Simulation summary

According to LDA (VWN), AgPd (I41/amd) has a density of states within about 0.2 eV of the Fermi level of 0.400 states/eV per atom.